We ran MACE-MPA-0 (machine-learned potential) on Ni₃Ba₂P₃ [No. 71] and found that its E_f is -0.69 eV/atom.
We ran SevenNet-0 (machine-learned potential) on InAu₆Sb [No. 139] and found that its E_f is -0.05 eV/atom.
We ran r²SCAN+D4 on K2NaBi [P63/mmc] and found that its E_f is -0.51 eV/atom.
When AlInCu₂Se₄ [No. 39] is calculated with PET-OMat-S (machine-learned potential), the E_f is -0.50 eV/atom.
When CoSCl [No. 12] is calculated with DFT-LDA (remark: doubtful: it includes the strain energy of another functional's geometry), the E_f is -0.75 eV/atom.
When GaTa₂Cl₆ [No. 12] is calculated with N12 (remark: doubtful: it includes the strain energy of another functional's geometry), the E_f is -0.95 eV/atom.
We ran WC on Sn4N5 [C2/m] (remark: doubtful: it includes the strain energy of another functional's geometry) and found that its E_f is 0.13 eV/atom.
When AgCuIn4 [C2/m] is calculated with PET-OMat-S (machine-learned potential), the E_f is 0.03 eV/atom.
When Al₄Zn₄Ni₄Ho [No. 139] is calculated with DFT (PBE), the E_f is -0.45 eV/atom.
We ran r2SCAN meta-GGA on Bi₃FeO₇ [No. 20] (remark: not the ground state) and found that its E_f is -1.25 eV/atom.
We ran mBEEF on In₂AuAsS₂ [No. 119] and found that its E_f is -0.31 eV/atom.
When Sc2CoGa [P4/mmm] is calculated with DFT (PBEsol), the E_f is -0.52 eV/atom.